[LDA] CuIr4Fe3 (P4/mmm) (remark: not the ground state; doubtful: it includes the strain energy of another functional's geometry): ΔEf = 0.01 eV atom⁻¹
[PBEsol] Ge4SeSTe2 (Pm), 1 + 1 superlattice (remark: doubtful: it includes the strain energy of another functional's geometry): ΔEf = -0.10 eV atom⁻¹
[LDA] HgAgPd2 (P4/mmm) (remark: doubtful: it includes the strain energy of another functional's geometry): ΔEf = -0.14 eV atom⁻¹
[PBEsol] Cu3Pd2Ni2Mn (P4/mmm), (2,2) superlattice (remark: not the ground state): ΔEf = -0.05 eV atom⁻¹
[r2SCAN] SnZn3Co2MgSi (P3m1), (2,2) superlattice: ΔEf = -0.02 eV atom⁻¹
[OFR2] Al3CuTiSc (P-6m2), (2,2) superlattice: ΔEf = -0.39 eV atom⁻¹
[PBEsol] fct PtCo: ΔEf = -0.08 eV atom⁻¹
[r2SCAN] Cu2Pt3 (R-3m): ΔEf = -0.06 eV atom⁻¹
[r2SCAN] A15 AlMo3: ΔEf = -0.26 eV atom⁻¹
[r2SCAN+SOC] NbTiC (P-3m1), (4,4) superlattice (remark: doubtful: it includes the strain energy of another functional's geometry): ΔEf = -0.68 eV atom⁻¹
[r2SCAN] In4PN2Sb (I-4): ΔEf = -0.05 eV atom⁻¹
[PET-OMat-S (machine-learned potential)] ScYN2 (P4/mmm), (1,1) superlattice: ΔEf = -1.80 eV atom⁻¹